Simulation summary

Q: What does MACE-MPA-0+D3(BJ) (machine-learned potential) give for GaSbSe2Te (space group R3m)?
A: The formation energy from the elements is -0.31 eV/atom.

Task: estimate the LDA result for monoclinic AsSbSTe<sub>2</sub> (space group C2/m, #12).
Answer: formation energy from the elements -0.14 eV/atom

Q: What does PBEsol give for cubic Eu<sub>2</sub>Cl<sub>3</sub>F (space group Pn-3m, #224)?
A: The formation energy from the elements is -2.65 eV/atom.

Task: estimate the LDA result for a two-dimensional crystal of orthorhombic MoReS<sub>4</sub> (space group Pmma, #51) (number of layers: 1) (remark: doubtful: it includes the strain energy of another functional's geometry).
Answer: formation energy from the elements -0.74 eV/atom

Q: What does PBE give for monoclinic WGeSi (space group C2/m, #12)?
A: The formation energy from the elements is -0.03 eV/atom.

Q: What does PBE+D3(BJ) give for alpha-NaS (remark: doubtful: it includes the strain energy of another functional's geometry)?
A: The formation energy from the elements is -0.96 eV/atom.
In experiments on it, the formation enthalpy is -201.3 kJ/mol (298 K).

Q: What does PET-OMAD-S (machine-learned potential) give for monoclinic LiAgTa<sub>2</sub>Te<sub>6</sub> (space group C2/m, #12)?
A: The formation energy from the elements is -0.35 eV/atom.

Q: What does MACE-MPA-0+D3(BJ) (machine-learned potential) give for a two-dimensional crystal of monoclinic BiSb<sub>3</sub>Te<sub>6</sub> (space group Cm, #8) (number of layers: 1)?
A: The formation energy from the elements is -0.07 eV/atom.